Calculations on Y₃Lu₃Al₂O₂ (Fmmm) with MACE-MPA-0 (machine-learned potential) (remark: doubtful: the cell and its end members may not have kept one structure) yield an energy of mixing from Y3AlO and Lu3AlO in the Pm-3m structure of 2.799 meV/atom.